Relaxed structures from a DFT study of an O vacancy near the interface of Al2O3/SiO2 on Si(001)

They can include metastable forms and reference structures, such as a clean host or a free molecule. Learned potentials proposed many of the starting structures, and made any amorphous part.

A periodic cell (Al42H4O118Si118, charge +2), relaxed in r2SCAN:
282
Lattice="10.8885 0 0 0 10.8885 0 -0.3053 0.1939 35.7492" pbc="T T T"
Si 1.022 6.533 0.221
Si 9.148 9.293 0.234
Si 6.578 1.132 0.354
Si 3.591 3.544 0.488
Si 9.813 4.231 0.503
Si 4.295 9.906 0.524
Si 1.985 1.78 0.598
Si 8.112 5.506 1.533
Si 5.465 8.082 1.463
Si 2.66 5.411 1.573
Si 10.817 8.185 1.552
Si 5.414 2.702 1.703
Si 8.128 10.844 1.681
Si 0.141 2.695 1.766
Si 2.839 0.11 1.998
Si 6.809 4.126 2.94
Si 4.077 6.787 2.878
Si 9.551 1.327 2.979
Si 9.485 6.829 2.966
Si 1.321 9.515 2.982
Si 6.766 9.456 2.981
Si 1.396 4.126 3.111
Si 4.208 1.429 3.271
Si 8.184 2.736 4.32
Si 5.433 5.465 4.332
Si 2.728 8.143 4.315
Si -0.038 5.473 4.394
Si 8.159 8.169 4.39
Si -0.004 10.879 4.393
Si 2.759 2.797 4.514
Si 5.516 10.825 4.48
Si 6.878 1.364 5.744
Si 9.516 4.081 5.738
Si 1.37 6.815 5.719
Si 6.791 6.809 5.724
Si 4.072 9.495 5.747
Si 9.525 9.533 5.749
Si 1.361 1.369 5.752
Si 4.128 4.15 5.8
Si 0.01 2.736 7.133
Si 5.496 2.728 7.104
Si 2.726 5.488 7.141
Si 8.16 5.457 7.108
Si 0.02 8.176 7.102
Si 5.447 8.159 7.136
Si 2.728 10.891 7.112
Si 8.204 10.905 7.147
Si 4.112 1.375 8.445
Si 9.562 1.363 8.501
Si 1.378 4.11 8.495
Si 6.809 4.107 8.472
Si 4.078 6.829 8.51
Si 9.546 6.819 8.461
Si 1.378 9.525 8.466
Si 6.825 9.536 8.485
Si 2.786 2.751 9.842
Si 8.195 2.767 9.817
Si 5.434 10.888 9.845
Si 5.43 5.447 9.86
Si 0.022 5.494 9.873
Si 2.721 8.191 9.882
Si 8.207 8.178 9.866
Si 0.037 10.865 9.852
Si 1.441 1.338 11.134
Si 6.804 1.415 11.115
Si 9.533 4.125 11.19
Si 6.802 6.813 11.182
Si 4.081 9.528 11.245
Si 4.083 4.131 11.28
Si 1.377 6.854 11.278
Si 9.61 9.497 11.254
Si 8.196 0.076 12.431
Si 0.106 2.74 12.422
Si 5.505 2.744 12.573
Si 8.135 5.472 12.574
Si 5.448 8.135 12.594
Si 2.723 10.903 12.615
Si 2.712 5.509 12.701
Si 0.067 8.167 12.767
Si 9.589 1.446 13.707
Si 6.844 9.62 13.748
Si 4.112 1.404 13.885
Si 1.272 4.076 13.944
Si 6.854 4.073 13.987
Si 9.491 6.718 14.026
Si 4.141 6.823 14.111
Si 1.441 9.624 14.153
Si 8.655 3.055 15.131
Si 8.37 8.508 15.107
Si 5.399 10.807 15.144
Si 2.899 2.932 15.203
Si 10.554 10.84 15.247
Si 10.332 4.855 15.251
O 9.593 9.538 15.337
Si 5.237 5.1 15.398
Si 3.163 8.549 15.449
O 4.009 4.056 15.586
O 4.369 9.622 15.59
H 6.048 0.516 16.335
O 8.281 2.206 16.491
O 2.309 2.35 16.595
H 10.742 5.181 16.643
O 7.713 8.361 16.586
O 10.429 0.663 16.707
O 5.76 5.346 16.903
O 2.843 8.2 17.015
Si 9.183 1.331 17.552
O 7.886 6.244 18.007
Si 8.086 7.83 18.054
Si 2.569 2.368 18.195
O 3.854 10.388 18.238
Si 6.527 5.419 18.33
O 8.321 0.261 18.368
Si 3.222 8.907 18.434
O 4.143 1.99 18.535
O 9.816 2.441 18.534
O 9.582 8.064 18.624
O 1.615 1.278 18.895
O 2.306 3.832 18.852
O 6.971 4.014 18.987
O 7.077 8.656 19.121
Si 4.335 0.589 19.326
O 1.825 9.073 19.253
O 4.172 8.174 19.449
O 5.745 6.16 19.483
Al 7.604 10.348 19.729
O 5.842 0.236 19.898
Si 9.959 2.722 20.103
Al 5.719 7.77 20.053
O 0.11 3.925 20.293
Si 9.688 8.015 20.261
Si 1.728 4.042 20.365
Al 1.538 1.015 20.602
Si 7.079 3.795 20.596
O 9.181 9.541 20.633
O 3.484 0.684 20.752
O 10.551 1.331 20.838
O 8.546 3.084 20.779
Si 1.56 8.781 20.798
O 8.915 6.789 20.88
O 0.272 7.865 20.872
O 5.902 2.811 21.044
O 2.192 5.425 20.959
O 2.158 2.669 21.246
O 7.809 0.467 21.31
Al 6.246 1.176 21.438
O 1.367 10.269 21.522
O 7.175 5.032 21.67
O 6.021 8.218 21.681
Al 9.496 10.97 21.674
O 2.561 8.165 21.931
Al 8.833 5.623 22.163
Al 2.897 6.397 22.182
Al 3.551 1.929 22.255
O 4.525 5.847 22.529
O 5.144 1.151 22.802
O 9.901 4.521 22.891
Al 6.304 5.902 23.114
Al 2.356 9.936 23.087
Al 5.585 8.668 23.253
O 10.013 10.871 23.278
O 2.59 0.832 23.389
O 3.362 3.169 23.564
O 8.097 6.421 23.572
O 4.045 9.547 23.61
O 2.36 5.839 23.787
Al 4.016 4.771 23.953
O 5.886 4.511 24.104
O 6.421 10.023 24.113
Al 4.956 0.137 24.212
O 0.516 2.471 24.263
O 5.851 7.293 24.277
Al 10.137 3.749 24.388
Al 10.2 1.162 24.506
O -0.122 7.531 24.482
Al 2.215 2.196 24.55
O 1.677 9.423 24.638
Al 9.037 7.208 24.814
O 8.974 2.372 24.915
Al 1.066 6.286 24.856
O 8.866 8.949 25.047
Al -0.113 9.273 25.255
O -0.033 4.972 25.439
Al 7.361 9.64 25.556
O 4.103 4.72 25.732
Al 3.178 9.388 25.669
O -0.091 0.168 25.758
Al 5.935 4.248 25.843
O 4.18 10.969 25.788
O 3.795 7.761 25.932
O 5.797 2.315 25.997
Al 5.446 7.22 26.01
Al 7.655 2.14 26.23
O 7.733 0.248 26.335
O 2.682 2.197 26.256
O 7.623 3.937 26.401
O 1.522 6.557 26.548
O 8.886 6.757 26.544
O 6.277 8.684 26.641
O 6.309 5.868 26.732
Al 4.344 1.721 26.853
O -0.121 9.079 27.074
Al 0.301 5.358 27.225
Al 3.337 4.706 27.28
Al 8.003 5.395 27.331
O 2.533 9.219 27.332
Al 0.202 11.001 27.497
O 1.662 4.233 27.62
Al 2.667 7.454 27.555
O -0.032 2.081 27.727
O 9.668 4.534 27.841
Al 9.634 7.938 27.76
Al 1.687 2.426 27.927
O 8.123 1.926 27.983
O 4.207 3.333 28.026
O 3.924 6.202 28.001
O 1.797 0.59 28.111
Al 8.146 10.985 28.083
O 8.217 8.901 28.28
O 4.399 0.725 28.44
Al 9.49 2.875 28.441
Al 6.438 8.761 28.45
O 10.607 6.627 28.525
Al 3.077 10.366 28.498
O 9.795 10.876 28.745
O 4.68 9.038 28.905
O 6.707 10.727 29.037
O 8.108 5.759 29.387
O 2.348 7.262 29.437
O 6.056 7.125 29.451
Si 5.508 0.72 29.738
Al 9.924 5.306 29.688
Al 4.16 6.735 29.716
O 2.308 2.749 29.767
Al 4.088 3.288 29.797
O 9.407 3.554 30.069
O 2.871 9.893 30.208
O 5.408 2.228 30.258
O 0.839 4.856 30.293
Si 9.973 10.788 30.388
O 4.152 5.031 30.506
Si 7.135 6.493 30.497
Si 4.356 9.254 30.533
O 0.589 0.235 30.702
Al 1.251 6.693 30.726
O 9.733 9.243 30.741
O 8.956 0.937 31.009
Si 1.42 3.467 31.016
O 10.278 6.651 31.023
O 5.171 10.577 30.975
O 4.38 7.836 31.21
O 7.869 7.694 31.292
Al 9.461 2.534 31.503
Al 1.723 10.149 31.48
Si 9.424 7.928 31.581
O 0.284 2.719 31.824
O 6.623 5.655 31.813
O 2.712 3.679 32.048
O 1.199 8.491 31.963
Si 3.414 5.147 32.052
O 2.276 6.223 32.053
O 8.282 2.982 32.65
O 2.579 10.946 32.733
O 4.492 5.427 33.219
O 9.821 8.055 33.154
Si 6.088 5.675 33.385
Si 0.507 8.38 33.449
Si 7.706 3.148 34.089
O 0.601 9.873 34.068
O 6.67 4.396 34.17
Si 1.969 10.762 34.18
O 1.138 7.334 34.515
O 6.911 1.875 34.72
H 3.627 3.942 34.814
H 9.335 10.248 34.828
O 1.545 1.271 34.875
O 8.935 3.471 35.096
O 2.97 9.809 35.052
O 7.771 8.369 35.409
O 10.519 5.551 35.632
Si 6.689 7.142 35.604
O 5.132 0.231 35.697

A periodic cell (Al42H4O118Si118, charge -2), relaxed in r2SCAN:
282
Lattice="10.8885 0 0 0 10.8885 0 -0.3053 0.1939 35.7492" pbc="T T T"
Si 6.975 6.947 0.051
Si 1.019 6.55 0.304
Si 6.571 1.138 0.43
Si 9.142 9.265 0.368
Si 3.593 3.555 0.549
Si 1.989 1.787 0.648
Si 9.802 4.268 0.58
Si 4.305 9.913 0.601
Si 2.671 5.431 1.626
Si 5.479 8.135 1.578
Si 10.831 8.181 1.647
Si 8.142 5.519 1.651
Si 0.137 2.716 1.795
Si 5.423 2.714 1.761
Si 8.113 10.853 1.75
Si 2.854 0.128 2.043
Si 9.557 1.342 3.038
Si 6.816 4.13 3.027
Si 4.083 6.809 2.956
Si 9.515 6.825 3.087
Si 1.339 9.534 3.06
Si 6.753 9.498 3.098
Si 1.399 4.138 3.17
Si 4.215 1.448 3.345
Si 8.193 2.744 4.38
Si 5.438 5.476 4.389
Si 2.738 8.156 4.38
Si 8.167 8.19 4.446
Si -0.002 10.894 4.443
Si -0.012 5.479 4.471
Si 2.77 2.817 4.555
Si 5.522 10.867 4.563
Si 1.369 1.387 5.806
Si 6.892 1.39 5.831
Si 9.527 4.087 5.808
Si 1.389 6.826 5.801
Si 6.8 6.824 5.786
Si 4.083 9.512 5.817
Si 9.532 9.547 5.817
Si 4.132 4.164 5.868
Si 8.166 5.468 7.146
Si 0.025 8.189 7.146
Si 2.731 10.905 7.149
Si 0.018 2.742 7.178
Si 5.502 2.754 7.155
Si 2.744 5.497 7.199
Si 5.457 8.17 7.178
Si 8.216 10.917 7.2
Si 4.12 1.385 8.489
Si 1.386 4.115 8.549
Si 6.82 4.125 8.527
Si 9.553 6.826 8.507
Si 1.387 9.537 8.512
Si 6.836 9.541 8.536
Si 9.575 1.373 8.559
Si 4.093 6.841 8.566
Si 8.207 2.782 9.838
Si 2.797 2.757 9.864
Si 0.019 5.495 9.899
Si 5.44 5.462 9.89
Si 2.731 8.206 9.902
Si 8.223 8.187 9.887
Si 0.049 10.868 9.88
Si 5.433 10.888 9.861
Si 6.813 1.415 11.124
Si 1.459 1.337 11.167
Si 9.54 4.125 11.237
Si 6.815 6.828 11.209
Si 4.088 4.141 11.304
Si 1.381 6.867 11.299
Si 4.084 9.535 11.28
Si 9.625 9.497 11.286
Si 8.204 0.08 12.411
Si 0.117 2.734 12.425
Si 5.509 2.741 12.547
Si 8.139 5.477 12.573
Si 5.461 8.146 12.585
Si 2.725 10.897 12.629
Si 2.715 5.514 12.687
Si 0.071 8.168 12.777
Si 9.603 1.425 13.714
Si 6.86 9.628 13.747
Si 4.12 1.413 13.882
Si 1.286 4.075 13.944
Si 6.859 4.059 13.969
Si 9.482 6.724 14.038
Si 4.156 6.824 14.098
Si 1.458 9.609 14.193
Si 8.657 3.048 15.087
Si 8.372 8.513 15.088
Si 5.408 10.813 15.114
Si 2.923 2.951 15.166
Si 10.322 4.839 15.215
Si 10.559 10.813 15.231
Si 5.241 5.093 15.325
Si 3.211 8.536 15.436
O 9.578 9.532 15.465
O 4.391 9.636 15.638
O 4.021 4.059 15.661
H 6.053 0.526 16.313
O 8.278 2.21 16.487
O 2.329 2.343 16.578
H 10.712 5.144 16.624
O 7.671 8.332 16.582
O 10.46 0.667 16.709
O 5.817 5.386 16.832
O 2.964 8.152 17.048
Si 9.202 1.337 17.5
Si 8.083 7.834 18.03
O 7.896 6.25 18.096
Si 2.575 2.377 18.155
O 3.865 10.409 18.246
Si 6.509 5.421 18.268
O 8.35 0.288 18.382
Si 3.287 8.905 18.433
O 9.832 2.442 18.515
O 4.149 2.021 18.557
O 9.579 8.09 18.607
O 2.295 3.833 18.842
O 1.632 1.288 18.889
O 6.94 4.014 18.951
O 7.089 8.654 19.158
O 1.861 9.052 19.227
Si 4.343 0.612 19.317
O 5.669 6.144 19.408
O 4.218 8.286 19.564
Al 7.613 10.363 19.698
O 5.852 0.252 19.905
Si 9.945 2.719 20.071
Al 5.752 7.717 20.057
Si 9.69 8.025 20.232
O 0.091 3.922 20.3
Si 1.709 4.041 20.339
Si 7.066 3.808 20.548
Al 1.542 1.031 20.582
O 9.186 9.544 20.636
O 8.527 3.082 20.75
O 3.499 0.704 20.757
O 10.548 1.338 20.836
O 0.275 7.883 20.843
Si 1.568 8.787 20.762
O 2.146 5.434 20.939
O 8.938 6.796 20.869
O 5.895 2.83 21.034
O 2.15 2.681 21.244
O 7.811 0.46 21.326
Al 6.261 1.201 21.423
O 1.379 10.278 21.491
O 7.163 5.054 21.612
Al 9.505 10.97 21.658
O 6.08 7.928 21.759
O 2.53 8.163 21.93
Al 8.809 5.629 22.135
Al 3.563 1.938 22.224
Al 2.856 6.397 22.156
O 4.477 5.832 22.48
O 5.165 1.179 22.796
O 9.86 4.523 22.88
Al 6.264 5.991 23.007
Al 2.368 9.935 23.045
Al 5.588 8.639 23.236
O 10.039 10.859 23.264
O 2.603 0.836 23.371
O 3.371 3.176 23.54
O 8.076 6.459 23.525
O 4.073 9.563 23.477
O 2.342 5.842 23.768
Al 4.026 4.781 23.914
O 5.896 4.566 24.038
O 6.42 10.004 24.084
O 0.521 2.484 24.24
Al 4.947 11.007 24.16
O 5.802 7.284 24.288
Al 10.127 3.755 24.369
O -0.132 7.551 24.433
Al 10.214 1.169 24.479
Al 2.224 2.203 24.518
O 1.689 9.44 24.61
Al 1.052 6.305 24.828
Al 9.023 7.223 24.768
O 8.979 2.364 24.886
O 8.851 8.963 25.014
Al -0.125 9.291 25.204
O -0.039 4.986 25.401
Al 7.343 9.636 25.547
O -0.079 0.182 25.734
O 4.117 4.73 25.693
Al 3.142 9.412 25.698
O 4.178 10.955 25.742
Al 5.96 4.274 25.774
O 3.764 7.794 25.907
O 5.804 2.33 25.968
Al 5.404 7.213 26.014
Al 7.661 2.146 26.212
O 2.691 2.191 26.221
O 7.723 0.252 26.312
O 7.64 3.947 26.351
O 1.504 6.579 26.513
O 8.873 6.761 26.488
O 6.247 8.686 26.622
O 6.306 5.864 26.699
Al 4.353 1.738 26.835
O -0.129 9.074 27.013
Al 3.359 4.712 27.248
Al 0.302 5.359 27.19
Al 8.008 5.403 27.31
O 2.504 9.227 27.349
O 1.676 4.24 27.547
Al 0.21 10.999 27.473
Al 2.623 7.46 27.558
O -0.032 2.079 27.725
Al 9.62 7.94 27.706
O 9.692 4.514 27.797
Al 1.689 2.433 27.892
O 3.914 6.233 27.946
O 8.142 1.924 27.956
O 4.214 3.337 27.998
O 1.804 0.593 28.075
Al 8.159 10.975 28.063
O 8.207 8.924 28.212
O 4.396 0.725 28.407
Al 6.423 8.769 28.431
Al 9.494 2.881 28.455
O 10.599 6.636 28.454
Al 3.069 10.369 28.52
O 9.818 10.839 28.708
O 4.658 9.069 28.889
O 6.705 10.733 29.002
O 8.119 5.794 29.234
O 6.05 7.144 29.368
O 2.335 7.261 29.421
Al 9.939 5.335 29.648
Si 5.507 0.723 29.712
O 2.293 2.748 29.677
Al 4.16 6.739 29.683
Al 4.072 3.3 29.787
O 9.376 3.607 30.063
O 5.4 2.231 30.215
O 0.845 4.872 30.235
O 2.858 9.903 30.23
O 4.123 5.047 30.415
Si 7.122 6.438 30.398
Si 9.978 10.78 30.364
Si 4.347 9.262 30.53
O 0.594 0.177 30.71
O 9.658 9.258 30.737
Al 1.264 6.739 30.776
O 8.969 0.992 30.876
Si 1.43 3.479 30.942
O 5.181 10.582 30.948
O 10.274 6.667 30.964
O 7.855 7.633 31.21
O 4.376 7.83 31.167
Al 9.462 2.555 31.497
O 6.615 5.489 31.583
Si 9.388 7.916 31.562
Al 1.72 10.122 31.552
O 0.304 2.714 31.735
O 2.775 3.63 31.912
O 1.192 8.426 31.943
Si 3.456 5.118 32.016
O 2.276 6.154 32.049
O 8.351 2.853 32.721
O 2.636 10.922 32.755
O 4.558 5.385 33.112
O 9.806 8.047 33.117
Si 6.181 5.726 33.288
Si 0.487 8.361 33.467
O 6.669 4.358 34.02
O 0.631 9.893 33.954
Si 7.717 3.146 34.134
Si 2.013 10.759 34.22
O 1.097 7.349 34.548
O 6.929 1.887 34.794
O 1.565 1.261 34.897
H 3.639 3.969 34.874
H 9.379 10.193 34.956
O 8.927 3.559 35.114
O 2.975 9.794 35.098
O 7.787 8.343 35.499
O 5.116 0.253 35.717
O 10.522 5.572 35.674

A periodic cell (Al42H4O118Si118, charge -1, net moment 1 μB), relaxed in r2SCAN:
282
Lattice="10.8885 0 0 0 10.8885 0 -0.3053 0.1939 35.7492" pbc="T T T"
O 5.456 0.164 0.018
O 10.845 5.49 0.038
Si 7.017 7.103 0.082
Si 1.064 6.643 0.364
Si 6.589 1.251 0.501
Si 9.228 9.424 0.466
Si 1.996 1.853 0.649
Si 3.613 3.637 0.576
Si 4.344 9.991 0.628
Si 9.802 4.404 0.692
Si 2.721 5.523 1.671
Si 8.143 5.684 1.739
Si 5.559 8.241 1.654
Si 0.007 8.29 1.714
Si 8.146 0.093 1.826
Si 0.168 2.814 1.838
Si 5.443 2.825 1.818
Si 2.887 0.222 2.062
Si 4.134 6.919 2.997
Si 9.595 1.453 3.098
Si 6.86 4.238 3.078
Si 9.569 6.923 3.149
Si 1.393 9.632 3.112
Si 1.444 4.228 3.206
Si 6.783 9.613 3.164
Si 4.237 1.54 3.376
Si 8.22 2.838 4.431
Si 5.47 5.571 4.431
Si 2.774 8.241 4.425
Si 0.032 0.094 4.484
Si 0.038 5.568 4.517
Si 8.206 8.29 4.49
Si 5.546 0.086 4.613
Si 2.799 2.902 4.595
Si 1.401 1.47 5.842
Si 9.563 4.178 5.842
Si 1.43 6.91 5.843
Si 6.838 6.911 5.818
Si 6.923 1.481 5.874
Si 4.168 4.249 5.898
Si 4.116 9.597 5.853
Si 9.569 9.635 5.857
Si 2.757 0.092 7.186
Si 8.242 0.107 7.236
Si 0.046 2.82 7.211
Si 5.53 2.835 7.194
Si 2.777 5.573 7.235
Si 8.196 5.551 7.182
Si 5.49 8.247 7.212
Si 0.056 8.265 7.184
Si 4.149 1.456 8.518
Si 9.583 6.9 8.539
Si 1.414 9.611 8.547
Si 9.604 1.446 8.586
Si 1.416 4.188 8.576
Si 6.848 4.202 8.558
Si 4.127 6.913 8.595
Si 6.866 9.613 8.567
Si 5.459 0.065 9.894
Si 2.819 2.819 9.898
Si 8.228 2.845 9.872
Si 5.467 5.528 9.931
Si 0.048 5.562 9.93
Si 2.755 8.266 9.935
Si 8.245 8.25 9.926
Si 0.069 10.937 9.918
Si 1.481 1.4 11.201
Si 6.838 1.473 11.154
Si 6.847 6.882 11.246
Si 4.115 4.194 11.333
Si 9.57 4.184 11.255
Si 1.407 6.923 11.328
Si 4.112 9.591 11.305
Si 9.642 9.563 11.32
Si 8.219 0.137 12.458
Si 0.135 2.79 12.467
Si 5.532 2.789 12.585
Si 8.166 5.523 12.616
Si 5.485 8.198 12.625
Si 2.727 5.562 12.722
Si 2.748 10.947 12.665
Si 0.094 8.217 12.812
Si 9.625 1.475 13.752
Si 6.878 9.68 13.79
Si 4.147 1.453 13.915
Si 1.295 4.13 13.987
Si 6.875 4.106 14.006
Si 9.516 6.761 14.076
Si 4.173 6.863 14.117
Si 1.474 9.654 14.217
Si 8.67 3.086 15.139
Si 8.389 8.543 15.117
Si 2.928 2.976 15.194
Si 5.42 10.851 15.169
Si 10.344 4.888 15.286
Si 10.578 10.849 15.264
Si 5.243 5.128 15.351
Si 3.217 8.563 15.453
O 9.598 9.564 15.466
O 4.397 9.662 15.644
O 4.021 4.095 15.665
H 6.047 0.55 16.381
O 8.284 2.226 16.512
O 2.332 2.334 16.579
O 7.678 8.347 16.592
O 10.465 0.69 16.735
H 10.736 5.192 16.692
O 5.808 5.411 16.851
O 2.961 8.15 17.041
Si 9.2 1.344 17.531
Si 8.085 7.825 18.037
O 7.903 6.239 18.075
Si 2.567 2.354 18.163
O 3.863 10.393 18.244
Si 6.518 5.416 18.28
O 8.344 0.282 18.387
Si 3.278 8.894 18.437
O 9.833 2.445 18.536
O 4.142 2.002 18.556
O 9.585 8.08 18.598
O 2.273 3.814 18.827
O 1.623 1.261 18.884
O 6.939 3.995 18.935
O 7.087 8.642 19.15
O 1.847 9.032 19.214
Si 4.344 0.593 19.319
O 5.683 6.133 19.419
O 4.209 8.258 19.55
Al 7.615 10.346 19.707
O 5.852 0.228 19.904
Si 9.94 2.706 20.096
Al 5.747 7.712 20.052
Si 9.688 8.001 20.225
O 0.083 3.912 20.314
Si 1.702 4.027 20.332
Si 7.049 3.776 20.534
Al 1.535 1.01 20.581
O 9.184 9.52 20.629
O 3.491 0.677 20.749
O 8.507 3.051 20.748
O 10.542 1.321 20.849
O 8.929 6.765 20.837
O 0.271 7.852 20.837
Si 1.557 8.765 20.75
O 2.147 5.427 20.902
O 5.878 2.796 21.011
O 2.151 2.664 21.223
O 7.814 0.437 21.33
Al 6.261 1.176 21.427
O 1.363 10.254 21.473
O 7.146 5.026 21.585
O 6.078 7.94 21.737
Al 9.508 10.936 21.665
O 2.53 8.147 21.908
Al 8.796 5.592 22.099
Al 2.859 6.381 22.125
Al 3.559 1.911 22.213
O 4.475 5.808 22.446
O 5.157 1.154 22.788
O 9.836 4.473 22.841
Al 6.256 5.948 22.991
Al 2.357 9.909 23.028
Al 5.57 8.61 23.221
O 2.586 0.808 23.34
O 10.049 10.795 23.267
O 3.35 3.143 23.523
O 8.062 6.421 23.484
O 4.059 9.537 23.47
O 2.334 5.806 23.722
Al 4.007 4.751 23.874
O 5.876 4.519 24.004
O 6.412 9.969 24.058
O 0.498 2.43 24.216
Al 4.949 10.979 24.153
Al 10.102 3.7 24.326
O 5.791 7.244 24.256
O -0.134 7.51 24.384
Al 10.199 1.115 24.479
Al 2.202 2.162 24.492
O 1.669 9.416 24.586
Al 9.022 7.183 24.711
O 8.956 2.31 24.849
Al 1.039 6.255 24.78
O 8.837 8.914 24.979
Al -0.142 9.253 25.171
O -0.05 4.931 25.346
Al 7.326 9.573 25.517
O 4.093 4.696 25.65
Al 5.928 4.216 25.738
Al 3.127 9.368 25.665
O 4.162 10.908 25.723
O -0.115 11.024 25.747
O 5.778 2.258 25.905
O 3.737 7.744 25.861
Al 5.374 7.157 25.977
O 2.653 2.114 26.198
Al 7.635 2.085 26.171
O 7.704 0.194 26.272
O 7.608 3.881 26.307
O 8.878 6.69 26.412
O 1.508 6.495 26.464
O 6.206 8.639 26.581
O 6.291 5.812 26.654
Al 4.329 1.671 26.788
O -0.147 8.997 26.977
Al 0.29 5.282 27.132
Al 3.324 4.667 27.198
Al 8.008 5.346 27.223
O 2.482 9.172 27.315
O 1.652 4.158 27.505
Al 2.591 7.408 27.515
Al 0.167 10.903 27.487
O 9.687 4.43 27.744
Al 9.595 7.856 27.652
O -0.081 1.991 27.775
O 8.102 1.863 27.924
Al 1.643 2.348 27.851
O 4.228 3.294 27.908
O 3.886 6.188 27.906
Al 8.125 10.921 28.018
O 1.759 0.515 28.073
O 8.17 8.816 28.161
O 4.357 0.663 28.371
O 10.61 6.565 28.381
Al 6.389 8.712 28.384
Al 9.44 2.827 28.456
Al 3.033 10.302 28.503
O 9.754 10.694 28.698
O 4.615 9.002 28.866
O 6.667 10.643 28.939
O 8.164 5.819 29.079
O 6.034 7.092 29.338
O 2.301 7.223 29.392
O 2.304 2.682 29.613
Al 9.951 5.297 29.584
Al 4.113 6.692 29.641
Si 5.483 0.647 29.659
Al 4.071 3.226 29.672
O 5.398 2.167 30.132
O 9.285 3.606 30.053
O 0.806 4.805 30.204
O 2.831 9.869 30.233
O 3.975 4.963 30.317
Si 7.122 6.289 30.252
Si 9.817 10.654 30.364
Si 4.317 9.201 30.509
O 0.441 10.843 30.719
O 8.863 0.966 30.757
Si 1.386 3.386 30.849
Al 1.244 6.744 30.77
O 9.298 9.203 30.832
O 10.274 6.673 30.891
O 5.17 10.519 30.91
O 6.567 5.028 31.067
O 4.345 7.762 31.132
Al 9.433 2.474 31.432
O 7.811 7.227 31.373
O 0.276 2.529 31.551
Si 9.302 7.795 31.606
Al 1.688 10.086 31.56
O 2.634 3.562 31.911
Si 3.339 5.019 31.923
O 2.247 6.128 32.047
O 1.176 8.389 31.95
Si 5.988 4.362 32.466
O 2.575 10.943 32.747
O 8.553 2.663 32.852
O 4.612 5.155 32.874
O 9.814 7.955 33.132
Si 0.483 8.334 33.478
O 6.955 4.476 33.742
O 0.632 9.867 33.969
Si 7.867 3.182 34.176
Si 1.993 10.778 34.233
O 1.132 7.366 34.58
O 1.534 1.278 34.924
O 6.926 2.066 34.879
H 3.69 4.086 34.912
O 3.013 9.876 35.119
H 9.485 10.377 35.076
O 8.97 3.698 35.199
O 7.884 8.511 35.621
